Relaxed structures from a DFT study of N on O's site near the interface of amorphous HfO2 on amorphous InGa3Zn2O8

They can include metastable forms and reference structures, such as a clean host or a free molecule. Learned potentials proposed many of the starting structures, and made any amorphous part.

A periodic cell (Ga30Hf40In10NO159Zn20, charge +4, net moment 1 μB), relaxed in r2SCAN:
260
Lattice="11 0 0 0 11 0 0 0 25.96" pbc="T T T"
O 6.292 8.401 0.03
O 0.636 1.274 0.295
Ga 0.852 4.789 0.267
Ga 1.85 9.3 0.564
O 4.508 5.722 0.725
O 4.328 10.966 0.652
O 0.604 7.967 0.808
O 3.5 8.447 0.923
Zn 4.792 1.866 0.986
In 9.661 2.441 1.025
O 10.292 5.785 0.96
O 7.725 9.912 1.378
O 1.86 5.494 1.72
O 7.197 5.853 1.684
Zn 7.306 0.805 1.792
Zn 7.091 7.944 1.793
In 9.829 9.77 1.825
O 1.077 10.337 1.919
Ga 1.42 1.29 2.041
Zn 5.737 4.566 2.036
O 3.175 2.018 2.142
Ga 4.567 9.769 2.107
O 6.209 2.625 2.179
O 0.612 3.06 2.253
Ga 0.548 6.773 2.305
O 9.055 7.727 2.333
O 9.402 0.84 2.369
In 3.509 6.771 2.449
Ga 8.899 5.6 2.531
O 8.898 3.711 2.554
Zn 2.681 3.824 2.661
O 5.292 8.055 2.87
O 5.817 0.042 3.009
O 1.761 7.857 3.178
O 4.294 4.869 3.355
O 3.411 10.207 3.476
Zn 7.521 2.904 3.632
O 10.588 5.804 3.569
Zn 4.12 1.059 3.694
Ga 1.602 9.687 3.707
Ga 0.193 4.072 3.765
O 1.226 0.802 3.987
O 10.31 9.63 3.978
O 8.135 6.01 4.301
In 10.112 0.804 4.359
O 1.899 4.277 4.547
In 9.033 7.934 4.466
Ga 6.736 10.632 4.544
Ga 5.508 7.776 4.725
O 8.011 1.024 4.758
O 3.62 6.902 4.82
O 7.098 8.87 4.786
O 10.308 2.958 4.928
Ga 3.509 5.032 5.079
O 3.74 2.19 5.172
O 6.81 3.427 5.373
O 1.724 9.327 5.562
Ga 7.349 5.182 5.708
O 5.94 6.355 5.848
In 1.939 1.456 5.894
O 5.826 0.411 5.968
Ga 2.839 8.009 6.064
O 10.88 0.346 6.349
O 4.627 8.763 6.333
Ga 7.366 1.627 6.444
Zn 4.945 2.958 6.397
O 9.746 7.918 6.409
Zn 0.054 9.309 6.487
Ga 10.449 3.502 6.654
O 3.766 4.564 6.914
Ga 4.728 10.472 7.093
O 10.95 5.173 7.172
O 3.054 0.218 7.278
O 8.999 2.49 7.318
O 1.07 2.778 7.301
O 8.242 5.277 7.36
Zn 5.702 7.394 7.427
Ga 9.676 6.481 7.506
O 2.18 7.133 7.525
O 8.119 10.945 7.466
Zn 1.833 5.109 7.609
Ga 9.748 0.726 7.702
O 6.325 2.474 7.729
O 0.523 9.583 8.425
O 7.159 7.981 8.523
Ga 7.386 9.766 8.681
Ga 2.169 10.379 8.661
O 5.656 10.559 8.768
In 7.779 3.651 8.852
Ga 4.362 4.667 8.895
O 4.638 6.675 8.872
Zn 0.797 2.241 9.094
O 4.062 2.85 9.22
O 10.091 7.099 9.235
O 3.481 9.207 9.236
Zn 5.575 1.548 9.265
Ga 2.919 7.327 9.253
O 10.166 1.148 9.387
O 6.14 4.706 9.581
O 2.618 5.312 9.557
O 1.815 0.67 9.883
Ga 0.152 8.514 9.851
In 6.367 6.725 10.171
O 8.451 10.011 10.246
O 9.193 4.213 10.253
O 7.381 1.911 10.396
Ga 8.846 0.806 10.63
Ga 9.603 5.958 10.623
O 1.61 7.615 10.556
Ga 4.665 9.971 10.574
O 1.118 3.212 10.674
In 3.063 2.072 10.874
O 4.842 0.831 11.06
O 8.195 6.961 11.248
O 6.14 8.847 11.17
Ga 1.873 4.91 11.264
Zn 0.657 0.244 11.495
O 0.079 9.394 11.533
O 0.064 5.479 11.63
Ga 7.992 8.778 11.598
O 5.11 6.374 11.799
Zn 6.14 2.131 11.906
In 10.309 3.28 11.912
O 9.979 1.219 12.04
O 3.646 9.332 12.011
O 3.294 3.849 12.087
O 2.131 1.004 12.549
Ga 1.212 8.088 12.467
Ga 4.755 4.844 12.638
Zn 4.999 8.091 12.666
O 2.124 6.377 12.868
N 7.989 0.239 12.962
O 5.795 3.425 13.198
O 0.984 3.661 13.307
O 7.103 0.807 13.448
O 8.331 8.963 13.356
O 10.683 7.454 13.458
Zn 3.049 10.371 13.454
O 9.446 4.307 13.583
Hf 0.154 5.509 13.788
Hf 2.306 2.374 14.039
Zn 9.684 10.159 14.026
O 2.03 8.71 14.183
O 4.373 5.399 14.384
Zn 9.069 7.546 14.585
O 4.81 8.056 14.584
Hf 3.046 6.871 14.696
O 3.463 0.608 14.82
O 0.334 10.633 14.905
Hf 5.37 3.792 15.344
O 1.548 5.61 15.303
O 1.059 2.079 15.508
O 8.923 2.132 15.484
O 3.345 3.247 15.543
O 9.94 5.902 15.519
O 5.956 1.941 15.629
Hf 8.869 4.149 15.602
O 7.039 4.97 15.63
O 6.131 10.452 15.683
O 8.913 10.593 15.776
O 7.885 7.914 16.084
Hf 5.968 8.491 16.119
Hf 1.237 9.38 16.214
Hf 10.507 1.031 16.308
Hf 4.438 0.352 16.529
Hf 7.5 0.826 16.464
O 2.577 7.694 16.585
O 10.806 7.978 16.653
O 10.873 3.963 16.863
Hf 0.491 6.057 16.998
Hf 1.938 3.1 17.106
O 5.311 4.055 17.349
O 2.492 10.52 17.352
O 5.4 7.008 17.453
O 4.772 9.472 17.498
O 10.732 10.318 17.506
O 8.388 4.152 17.627
Hf 9.061 8.621 17.666
O 5.947 1.022 17.904
O 9.121 1.461 17.92
O 2.077 4.946 17.926
Hf 6.813 5.505 17.883
O 3.452 1.893 17.965
O 0.662 1.814 18.094
O 7.794 10.144 18.169
Hf 3.622 7.922 18.389
O 8.235 6.91 18.602
Hf 10.037 3.424 18.751
O 10.675 5.712 18.832
Hf 5.236 2.837 18.959
O 1.59 7.605 19.005
Hf 9.979 0.122 19.291
Hf 2.744 0.393 19.365
O 9.996 8.771 19.507
O 6.159 4.748 19.62
O 3.756 6.348 19.649
Hf 6.582 0.101 19.679
O 6.936 2.158 19.919
Hf 1.67 5.631 19.891
O 3.398 9.439 19.907
O 0.886 10.707 20.007
O 4.642 0.93 20.105
O 0.747 3.815 20.135
O 8.895 4.363 20.15
O 10.023 1.907 20.312
Hf 9.365 6.347 20.38
O 4.121 3.444 20.487
Hf 0.841 8.746 20.582
O 8.391 10.969 20.571
O 2.332 1.6 21.023
O 6.191 9.717 21.108
O 0.263 6.755 21.204
Hf 4.631 5.316 21.266
Hf 7.567 3.409 21.386
O 8.116 7.623 21.354
Hf 0.546 2.298 21.5
O 2.534 5.555 21.722
Hf 4.344 9.021 21.871
O 5.266 7.176 22.008
O 2.279 8.378 22.049
Hf 8.216 9.542 21.986
O 10.374 9.477 21.992
Hf 4.145 2.006 22.082
O 6.484 4.886 22.136
O 8.975 5.481 22.336
O 6.144 2.148 22.515
O 4.113 10.936 22.506
O 4.127 3.987 22.944
O 8.639 2.782 22.971
Hf 7.228 6.634 22.964
O 0.415 3.494 23.081
Hf 1.619 6.713 23.117
O 0.49 0.92 23.188
O 7.303 8.623 23.604
O 8.783 10.697 23.615
Hf 10.785 10.145 23.85
Hf 9.612 4.373 23.916
O 3.164 1.694 24.034
O 0.334 8.154 23.971
O 4.299 8.898 23.988
Hf 7.063 2.145 24.409
O 3.113 6.369 24.384
O 0.315 5.744 24.511
O 5.821 5.96 24.503
O 6.067 0.248 24.613
Hf 1.251 2.206 24.63
O 8.578 6.369 24.649
Hf 3.927 10.829 24.563
Hf 4.125 4.478 24.847
O 1.917 10.201 24.932
O 8.063 3.802 25.18
Hf 7.534 9.973 25.233
O 5.411 2.98 25.401
Hf 10.211 7.305 25.423
Hf 4.67 7.459 25.364
O 10.676 3.459 25.504
O 2.32 3.816 25.499
O 9.661 9.352 25.587
Zn 7.23 5.41 25.805
O 8.129 1.175 25.901

A periodic cell (Ga30Hf40In10NO159Zn20, charge +2, net moment 1 μB), relaxed in r2SCAN:
260
Lattice="11 0 0 0 11 0 0 0 25.96" pbc="T T T"
Ga 0.853 4.812 0.242
O 0.644 1.333 0.358
Ga 1.835 9.354 0.556
O 4.523 5.729 0.717
O 4.308 10.992 0.652
O 0.529 8.072 0.827
O 3.482 8.466 0.903
Zn 4.788 1.887 0.999
O 10.291 5.823 0.958
In 9.688 2.481 1.074
O 7.704 9.965 1.313
Zn 7.3 0.855 1.745
O 1.858 5.542 1.681
O 7.189 5.881 1.691
Zn 7.086 7.988 1.778
In 9.81 9.811 1.79
O 1.078 10.391 1.92
Ga 1.423 1.334 2.097
Zn 5.744 4.584 2.054
Ga 4.541 9.807 2.113
O 3.18 2.061 2.176
O 6.226 2.641 2.166
O 0.603 3.104 2.306
Ga 0.528 6.8 2.279
O 9.032 7.781 2.316
O 9.361 0.87 2.401
In 3.501 6.81 2.446
O 8.868 3.74 2.581
Ga 8.881 5.631 2.55
Zn 2.666 3.878 2.669
O 5.285 8.103 2.858
O 5.793 0.087 3.001
O 1.74 7.883 3.157
O 4.287 4.923 3.35
O 3.375 10.227 3.476
O 10.579 5.84 3.565
Zn 4.073 1.076 3.738
Zn 7.492 2.936 3.689
Ga 1.54 9.709 3.7
Ga 0.194 4.117 3.831
O 10.324 9.669 3.93
O 1.204 0.838 4.022
O 8.125 6.09 4.3
In 10.092 0.834 4.404
O 1.918 4.361 4.534
In 9.062 7.986 4.462
Ga 6.735 10.681 4.512
Ga 5.524 7.837 4.726
O 7.116 8.921 4.736
O 3.606 6.974 4.806
O 8.006 1.052 4.855
O 10.297 2.993 4.971
Ga 3.526 5.108 5.089
O 3.706 2.134 5.267
O 6.654 3.592 5.283
O 1.689 9.381 5.548
Ga 7.326 5.246 5.701
O 5.913 6.415 5.845
O 5.845 0.385 5.98
In 1.908 1.382 5.983
Ga 2.845 8.101 6.048
Zn 5.004 3.013 6.34
O 4.625 8.801 6.331
O 10.83 0.324 6.388
O 9.81 7.92 6.384
Zn 0.094 9.309 6.607
Ga 7.415 1.367 6.654
Ga 10.42 3.482 6.724
O 3.736 4.657 6.915
O 10.963 5.179 7.144
Ga 4.731 10.497 7.116
O 3.019 0.13 7.344
O 8.292 5.221 7.309
O 9.02 2.413 7.398
O 1.011 2.701 7.359
Ga 9.665 6.492 7.497
Zn 5.594 7.381 7.46
Zn 1.822 5.286 7.575
O 2.168 7.315 7.55
O 6.351 2.461 7.698
O 8.173 10.875 7.669
Ga 9.831 0.672 7.872
O 7.222 7.87 8.348
O 0.478 9.745 8.536
O 5.66 10.604 8.722
Ga 2.191 10.401 8.822
In 7.789 3.617 8.88
Ga 4.311 4.732 8.936
Ga 7.36 9.622 8.866
O 4.571 6.742 8.978
Zn 0.861 2.297 9.191
O 4.024 2.906 9.168
O 10.182 7.12 9.182
Zn 5.566 1.6 9.268
Ga 2.798 7.436 9.343
O 10.215 1.175 9.549
O 6.143 4.754 9.523
O 2.484 5.479 9.515
O 3.465 9.256 9.508
O 1.922 0.761 9.987
Ga 10.788 8.786 9.964
In 6.441 6.764 10.123
O 9.284 4.222 10.189
O 8.947 9.722 10.175
O 7.471 1.904 10.372
Ga 9.696 5.971 10.556
O 1.391 7.886 10.602
O 6.468 9.066 10.616
Ga 4.823 10.007 10.665
Ga 8.897 0.74 10.816
O 1.224 3.264 10.771
O 4.9 0.896 11.037
In 3.187 2.207 10.986
O 8.303 6.977 11.148
Ga 1.92 5.03 11.271
Zn 0.838 0.34 11.566
Ga 8.04 8.784 11.636
O 3.529 4.164 11.717
O 0.077 5.458 11.674
In 10.358 3.329 11.893
O 0.009 9.581 11.856
Zn 6.314 2.02 12.007
O 5.452 6.56 11.952
O 10.212 1.288 12.17
O 4.379 9.355 12.335
Ga 4.957 4.946 12.54
Ga 1.08 8.081 12.513
N 8.161 10.942 12.494
O 2.391 0.997 12.646
O 2.081 6.403 12.832
O 7.214 0.612 13.18
O 5.897 3.481 13.153
Zn 5.675 8.114 13.152
O 7.604 8.444 13.363
O 1.022 3.561 13.463
O 10.565 7.414 13.474
Zn 3.313 10.329 13.467
Zn 9.8 10.381 13.483
O 9.479 4.297 13.598
Hf 0.199 5.486 13.857
O 2.053 8.694 14.107
Hf 1.942 2.051 14.335
O 4.238 5.278 14.266
Zn 8.94 7.594 14.49
Hf 3.135 6.936 14.663
O 0.143 10.556 14.832
O 4.957 7.796 14.93
O 5.23 1.754 15.114
O 2.874 0.111 15.159
Hf 5.127 3.753 15.227
O 1.625 5.71 15.324
Hf 6.993 0.781 15.36
O 8.55 2.174 15.446
O 8.58 10.564 15.4
O 3.046 3.143 15.547
Hf 8.742 4.198 15.542
O 5.69 10.247 15.463
O 6.907 4.881 15.554
O 10.038 5.796 15.6
O 0.748 1.843 15.879
O 7.981 7.665 16.143
Hf 1.327 9.447 16.067
Hf 9.999 0.804 16.159
Hf 6.178 8.524 16.438
Hf 4.255 0.232 16.632
O 2.679 7.793 16.557
O 10.938 8.008 16.646
O 0.019 3.957 17.037
Hf 0.602 6.074 17.039
O 5.29 3.928 17.229
Hf 1.852 3.026 17.292
O 6.112 1.025 17.458
O 10.42 10.317 17.515
O 8.431 4.24 17.579
O 5.411 7.04 17.596
O 2.421 10.336 17.573
Hf 6.784 5.457 17.845
Hf 9.133 8.408 17.754
O 9.49 1.698 17.931
O 3.517 1.796 17.872
O 4.896 9.607 17.85
O 7.486 9.566 17.903
O 2.173 4.903 18.005
Hf 3.612 7.974 18.436
O 1.055 1.748 18.68
O 8.187 6.783 18.667
Hf 10.01 3.563 18.818
Hf 5.281 2.71 18.856
O 10.695 5.72 18.859
O 1.619 7.524 18.978
Hf 10.124 0.339 19.291
Hf 6.503 10.861 19.259
Hf 2.638 0.465 19.398
O 6.141 4.61 19.524
O 10.102 8.38 19.54
O 3.797 6.374 19.685
O 6.955 1.974 19.772
O 4.66 0.815 19.869
Hf 1.731 5.615 19.935
O 3.236 9.372 20.027
O 0.838 10.658 20.135
O 8.4 10.718 20.115
O 0.708 3.884 20.249
O 8.823 4.443 20.188
Hf 9.415 6.426 20.414
O 9.884 2.009 20.475
O 4.2 3.35 20.456
Hf 0.931 8.687 20.573
O 6.156 9.707 20.939
O 2.365 1.583 21.153
Hf 4.707 5.269 21.225
Hf 7.57 3.241 21.27
O 0.376 6.724 21.264
O 8.053 7.65 21.308
Hf 0.556 2.328 21.527
O 2.62 5.515 21.751
Hf 8.131 9.578 21.84
Hf 4.356 9.01 21.855
O 10.297 9.449 21.928
O 6.607 4.863 22.026
O 5.278 7.144 21.994
Hf 4.186 2.002 22.09
O 2.298 8.36 22.132
O 9.109 5.649 22.402
O 6.2 2.104 22.476
O 4.191 10.936 22.495
O 8.651 2.831 22.933
O 4.223 3.961 22.932
Hf 7.24 6.642 22.935
O 0.451 3.5 23.111
Hf 1.626 6.694 23.107
O 0.437 0.933 23.215
O 7.238 8.668 23.502
O 8.701 10.738 23.487
Hf 10.695 10.139 23.754
Hf 9.622 4.394 23.886
O 3.173 1.699 24.025
O 0.332 8.171 23.954
O 4.296 8.903 23.988
Hf 7.095 2.185 24.398
O 3.12 6.35 24.399
O 0.318 5.766 24.529
O 5.814 5.956 24.466
O 6.064 0.288 24.637
Hf 3.928 10.834 24.556
Hf 1.255 2.186 24.657
O 8.533 6.472 24.682
Hf 4.14 4.48 24.837
O 1.923 10.258 24.932
O 8.04 3.881 25.115
Hf 7.508 9.97 25.155
O 5.424 2.987 25.401
Hf 10.203 7.337 25.403
Hf 4.662 7.456 25.351
O 10.664 3.48 25.509
O 2.326 3.815 25.49
O 9.615 9.396 25.499
Zn 7.219 5.469 25.805
O 8.179 1.245 25.865
O 6.312 8.387 25.944

A periodic cell (Ga30Hf40In10NO159Zn20, charge +3, net moment 2 μB), relaxed in r2SCAN:
260
Lattice="11 0 0 0 11 0 0 0 25.96" pbc="T T T"
O 0.648 1.314 0.35
Ga 0.864 4.782 0.266
Ga 1.84 9.345 0.562
O 4.536 5.709 0.725
O 4.306 10.977 0.652
O 0.496 8.098 0.857
O 3.482 8.449 0.896
Zn 4.811 1.871 1.006
O 10.314 5.815 0.958
In 9.704 2.451 1.057
O 7.735 9.939 1.314
Zn 7.318 0.828 1.736
O 1.874 5.53 1.689
O 7.197 5.859 1.711
Zn 7.095 7.97 1.779
In 9.835 9.778 1.792
O 1.113 10.392 1.933
Ga 1.441 1.327 2.089
Zn 5.746 4.571 2.088
Ga 4.538 9.787 2.105
O 3.199 2.046 2.171
O 6.253 2.633 2.163
O 0.633 3.102 2.286
Ga 0.551 6.795 2.281
O 9.026 7.749 2.34
O 9.38 0.85 2.393
In 3.51 6.784 2.456
O 8.919 3.734 2.557
Ga 8.904 5.627 2.559
Zn 2.693 3.854 2.702
O 5.274 8.086 2.849
O 5.804 0.069 2.976
O 1.769 7.877 3.145
O 4.286 4.921 3.388
O 3.4 10.189 3.503
O 10.614 5.836 3.564
Zn 4.077 1.041 3.725
Zn 7.563 2.904 3.65
Ga 1.557 9.694 3.712
Ga 0.199 4.102 3.81
O 10.344 9.648 3.928
O 1.222 0.848 4.022
O 8.197 6.032 4.343
In 10.118 0.819 4.394
In 9.063 7.97 4.475
Ga 6.759 10.681 4.486
O 1.919 4.286 4.569
Ga 5.498 7.872 4.708
O 7.114 8.921 4.718
O 8.037 1.033 4.836
O 3.565 6.949 4.863
O 10.292 3.006 4.967
Ga 3.488 5.091 5.147
O 3.731 2.103 5.243
O 6.75 3.506 5.277
O 1.66 9.343 5.559
Ga 7.28 5.208 5.674
O 5.949 6.463 5.778
O 5.864 0.39 5.952
In 1.902 1.488 5.964
Ga 2.837 8.098 6.083
Zn 5.061 2.998 6.254
O 4.629 8.792 6.35
O 10.855 0.348 6.386
O 9.714 7.994 6.436
Ga 7.421 1.412 6.614
Zn 0.065 9.329 6.619
Ga 10.384 3.563 6.706
O 4.051 4.611 6.853
Ga 4.717 10.517 7.062
O 10.57 5.295 7.243
O 3.01 0.158 7.322
O 0.954 2.769 7.334
O 8.987 2.466 7.378
O 7.967 5.29 7.425
Zn 5.69 7.352 7.425
Ga 9.16 6.727 7.63
O 6.331 2.44 7.708
O 2.136 7.463 7.661
O 8.192 10.918 7.658
Ga 9.839 0.758 7.832
Zn 1.132 5.838 8.047
O 7.414 7.84 8.271
O 0.466 9.758 8.562
O 5.664 10.587 8.675
Ga 4.228 4.693 8.77
Ga 7.37 9.639 8.791
Ga 2.182 10.427 8.794
In 7.726 3.616 8.892
O 4.595 6.754 8.916
O 3.867 2.894 9.128
Zn 5.418 1.609 9.17
Zn 0.915 2.355 9.151
O 10.211 7.124 9.218
Ga 2.893 7.511 9.41
O 10.246 1.226 9.518
O 2.425 5.562 9.531
O 3.471 9.317 9.539
O 6.007 4.653 9.614
O 1.896 0.771 9.978
Ga 10.837 8.79 9.994
In 6.365 6.662 10.132
O 9.233 4.191 10.228
O 8.894 9.796 10.197
O 7.5 1.883 10.384
O 6.441 8.967 10.487
Ga 9.683 5.928 10.57
Ga 4.866 10.041 10.632
Ga 8.922 0.738 10.72
O 1.433 7.936 10.656
O 1.181 3.269 10.782
O 4.91 0.945 10.975
In 3.153 2.209 10.995
O 8.245 6.914 11.082
Ga 1.902 5.034 11.291
Zn 0.814 0.33 11.54
Ga 8.002 8.713 11.522
O 3.486 4.154 11.746
O 0.062 5.454 11.688
Zn 6.283 2.172 11.901
In 10.335 3.282 11.917
O 10.942 9.574 11.881
O 5.391 6.603 11.969
O 10.096 1.186 12.176
O 4.486 9.439 12.331
Ga 4.907 4.975 12.54
Ga 1.077 8.077 12.548
N 7.794 10.957 12.463
O 2.361 0.971 12.626
O 2.074 6.387 12.85
O 5.897 3.538 13.127
O 7.055 0.67 13.178
Zn 5.71 8.156 13.159
O 7.671 8.512 13.28
O 1.002 3.515 13.467
O 10.579 7.394 13.491
Zn 3.326 10.318 13.451
Zn 9.823 10.446 13.466
O 9.476 4.279 13.601
Hf 0.209 5.457 13.874
O 2.081 8.702 14.094
Hf 1.984 2.027 14.337
O 4.246 5.292 14.285
Zn 8.969 7.656 14.467
Hf 3.142 6.938 14.678
O 0.249 10.604 14.808
O 4.975 7.814 14.918
O 2.952 0.144 15.137
O 5.359 1.787 15.107
O 8.678 10.658 15.138
Hf 5.16 3.771 15.233
O 1.643 5.691 15.332
O 8.569 2.197 15.48
O 3.099 3.122 15.537
O 5.732 10.252 15.489
Hf 7.01 0.801 15.563
Hf 8.74 4.214 15.551
O 6.911 4.915 15.573
O 10.062 5.774 15.611
O 0.792 1.867 15.883
Hf 10.066 0.833 16.113
O 8.003 7.718 16.091
Hf 1.31 9.439 16.094
Hf 6.18 8.505 16.442
O 2.692 7.792 16.558
O 10.945 7.987 16.641
Hf 4.251 0.201 16.655
O 0.05 3.946 17.057
Hf 0.624 6.056 17.055
O 5.311 3.908 17.243
Hf 1.89 3.027 17.298
O 10.47 10.313 17.439
O 6.131 1.02 17.477
O 8.44 4.23 17.586
O 5.423 7.017 17.596
O 2.444 10.335 17.557
Hf 9.15 8.389 17.747
O 7.541 9.633 17.827
O 9.505 1.668 17.903
O 3.546 1.781 17.87
Hf 6.786 5.432 17.87
O 4.922 9.584 17.865
O 2.201 4.903 18.012
Hf 3.621 7.949 18.455
O 8.191 6.79 18.643
O 1.086 1.735 18.661
Hf 10.025 3.543 18.82
Hf 5.284 2.702 18.886
O 10.7 5.709 18.862
O 1.627 7.505 18.973
Hf 10.135 0.309 19.26
Hf 6.521 10.844 19.288
Hf 2.649 0.459 19.41
O 10.116 8.394 19.524
O 6.155 4.587 19.55
O 3.809 6.361 19.701
O 6.966 1.953 19.778
O 4.676 0.797 19.863
Hf 1.738 5.597 19.95
O 3.239 9.36 20.023
O 0.845 10.642 20.113
O 8.42 10.694 20.111
O 0.718 3.862 20.242
O 8.838 4.429 20.191
O 9.908 1.974 20.442
Hf 9.427 6.41 20.423
O 4.198 3.339 20.47
Hf 0.946 8.675 20.581
O 6.173 9.689 20.941
O 2.373 1.567 21.154
Hf 7.57 3.237 21.277
Hf 4.711 5.258 21.256
O 0.383 6.713 21.26
O 8.063 7.632 21.302
Hf 0.558 2.301 21.529
O 2.624 5.497 21.761
Hf 8.159 9.56 21.847
Hf 4.363 8.994 21.868
O 10.322 9.422 21.933
O 6.615 4.852 22.043
O 5.288 7.132 22.005
Hf 4.189 1.993 22.114
O 2.314 8.341 22.13
O 9.123 5.641 22.404
O 6.204 2.094 22.475
O 4.201 10.922 22.495
O 8.665 2.818 22.92
O 4.231 3.952 22.947
Hf 7.254 6.63 22.949
O 0.459 3.484 23.104
Hf 1.639 6.676 23.124
O 0.45 0.916 23.209
O 7.26 8.653 23.503
O 8.722 10.724 23.481
Hf 10.719 10.12 23.764
Hf 9.634 4.379 23.887
O 3.183 1.682 24.027
O 0.36 8.154 23.966
O 4.308 8.886 23.989
Hf 7.103 2.167 24.398
O 3.134 6.336 24.405
O 0.33 5.746 24.531
O 5.831 5.944 24.478
O 6.072 0.27 24.636
Hf 3.937 10.816 24.562
Hf 1.265 2.174 24.655
O 8.545 6.451 24.691
Hf 4.153 4.465 24.86
O 1.926 10.242 24.93
O 8.052 3.86 25.11
Hf 7.526 9.957 25.157
O 5.436 2.965 25.4
Hf 10.217 7.314 25.404
Hf 4.674 7.442 25.36
O 10.676 3.465 25.502
O 2.335 3.797 25.494
O 9.624 9.376 25.486
Zn 7.232 5.441 25.824
O 8.189 1.218 25.857
O 6.318 8.382 25.95
